Computed values

gaseous Ni(acac)2, name: bis(acetylacetonato)nickel
functional: PBE0-D3(BJ)//ωB97X-D3(BJ)
remark: a ground state's spin is unsure
singlet–triplet electronic energy gap (ET − ES): 0.01 eV

gaseous Hf(SH)2, name: bis(sulfanyl)hafnium
functional: B2GP-PLYP-D3(BJ)//ωB97X-D3(BJ)
singlet–triplet electronic energy gap (ET − ES): 0.45 eV

gaseous PtCl3⁺, singlet, cation of: platinum trichloride
functional: ωB97M-V//ωB97X-D3(BJ)
singlet–triplet electronic energy gap (ET − ES): 0.21 eV

gaseous Ru(NMe2)3⁺, singlet, cation of: tris(dimethylamido)ruthenium
functional: PBE0-D3(BJ)//ωB97X-D3(BJ)
singlet–triplet electronic energy gap (ET − ES): 0.14 eV

gaseous LaMe2⁻, singlet, anion of: dimethyllanthanum
functional: B2GP-PLYP-D3(BJ)//ωB97X-D3(BJ)
singlet–triplet electronic energy gap (ET − ES): 0.44 eV

gaseous IrMeCl3⁻, singlet, anion of: trichloro(methyl)iridium
functional: B2GP-PLYP-D3(BJ)//ωB97X-D3(BJ)
remark: a ground state's spin is unsure
singlet–triplet electronic energy gap (ET − ES): 0.13 eV

gaseous IrF3(OH)⁺, singlet, cation of: trifluoro(hydroxo)iridium
functional: B2GP-PLYP-D3(BJ)//ωB97X-D3(BJ)
remark: a ground state's spin is unsure
singlet–triplet electronic energy gap (ET − ES): 0.48 eV
electronic energy of the quintet relative to the singlet: 0.70 eV

gaseous HfCpCl2⁻, singlet, anion of: dichloro(cyclopentadienyl)hafnium
functional: PBE0-D3(BJ)//ωB97X-D3(BJ)
remark: a ground state's spin is unsure
singlet–triplet electronic energy gap (ET − ES): 0.01 eV

gaseous HfF2(NH3), name: amminedifluorohafnium
functional: PBE0-D3(BJ)//ωB97X-D3(BJ)
remark: the spin-orbit correction may lower a closed shell slightly too much
singlet–triplet electronic energy gap (ET − ES): 0.40 eV

gaseous WF2(OH)⁺, singlet, cation of: difluoro(hydroxo)tungsten
functional: B2GP-PLYP-D3(BJ)//ωB97X-D3(BJ)
remark: a ground state's spin is unsure
singlet–triplet electronic energy gap (ET − ES): 0.02 eV

gaseous LaBr2⁻, singlet, anion of: lanthanum dibromide
functional: B2GP-PLYP-D3(BJ)//ωB97X-D3(BJ)
singlet–triplet electronic energy gap (ET − ES): 0.28 eV

gaseous ZrCl2(NEtMe)⁻, singlet, anion of: dichloro(ethylmethylamido)zirconium
functional: PBE0-D3(BJ)//ωB97X-D3(BJ)
singlet–triplet electronic energy gap (ET − ES): 0.03 eV